Calculated properties

According to BEEF-vdW, AlZn₂Ni₂ (#139) has a formation energy of -0.37 eV per atom.

At the r²SCAN level, ZnTcMo (#12) (non-spin-polarized) shows a formation energy of 0.07 eV per atom.

According to r²SCAN+rVV10, Zr₃P₂Te₂ (#166) has a formation energy of -1.35 eV per atom.

At the r²SCAN level, skutterudite Ir₂Sn₃Se₃ (#148) shows a formation energy of -0.53 eV per atom.

According to vdW-DF3-opt2, TaSeS₂ (#11) has a formation energy of -0.83 eV per atom.

At the rev-vdW-DF2 level, AuCuCl₄ (#15) shows a formation energy of -0.53 eV per atom.

According to r²SCAN, Cs9Mo6Re5O40 (P1) has a formation energy of -2.12 eV per atom.

At the r²SCAN level, Sn₂AgLiTe₃ (#160) shows a formation energy of -0.40 eV per atom.

According to r²SCAN, Ca(SCN)2 (P21/c) has a formation energy of -0.48 eV per atom.

According to r²SCAN, CdSrGe₂O₆ (#146) has a formation energy of -2.00 eV per atom.

At the r²SCAN+rVV10 level, PdTeBr₂ (#2) shows a formation energy of -0.43 eV per atom.

At the r²SCAN+rVV10 level, Cr2SeS2 (Immm) shows a formation energy of -0.89 eV per atom.

At the r²SCAN level, IrLi₃Si (#160) shows a formation energy of -0.48 eV per atom.

According to r²SCAN, Na5Hf2F13 (C2/m) has a formation energy of -3.61 eV per atom.

At the r²SCAN level, BaTh(BO3)2 (R-3) shows a formation energy of -3.24 eV per atom.

At the GGA-PBEsol level, InIrLi₂ (#216) shows a formation energy of -0.25 eV per atom.